DFT results

Compound	Space group	Functional	Absorption of a small sphere in water (400 to 700 nm) [μm²/μm³]	Absorption of a small sphere in water (700 to 1350 nm) [μm²/μm³]
Ag15In4Sb	P4/mmm	r²SCAN	20	1.9